Calculated properties

Hf₄SbN₄Te (#10) / r2SCAN / crystal density: 10.35 g cm⁻³ / formation energy ΔEcp relative to the most competing phases: 48 meV per atom / E_coh: 6.48 eV/atom / density of states at the Fermi level: 0.11 per eV per atom
MgAlSbTe (P3m1), (11-20) surface, slab: large / the study of adsorption in HSE06+D4 (starting from r²SCAN+rVV10's structures) / ΔE_H* (HSE06+D4): 0.46 eV
BaSnTeO6 (P312) / r2SCAN / net spin moment: 0.0 Bohr magnetons per atom
LiMnP₃O₉ (#19) / r²SCAN+U / crystal density: 3.09 g cm⁻³ / formation energy ΔEcp relative to the most competing phases: -9 meV per atom